At the PBEsol level, Ni(Zn) in wurtz-stannite CZSiS (1 in 4) shows a net μ_spin per cell of 1.927 μ_B and a largest atomic spin magnetic moment of 0.915 μ_B.
According to LDA, Cd(Tl) (8-fold site) in tetragonal CoTl₃Cl₅ in I4/mcm, No. 140 (1 in 12) has a net μ_spin per cell of 11 μ_B and a largest atomic spin magnetic moment of 2.291 μ_B.
According to r2SCAN, Hf substituting for In (site 1 of 3) in In3GaAl3P7 in Imm2 (1 in 6) (remark: doubtful) has a net μ_spin per cell of 0.167 μ_B and a largest atomic spin magnetic moment of 0.063 μ_B.
At the r2SCAN+rVV10 level, a neutral Ni vacancy in RbNiBr3 in P63/mmc (30-atom cell) (remark: not the ground state) shows a net μ_spin per cell of 8 μ_B and a largest atomic spin magnetic moment of 1.485 μ_B.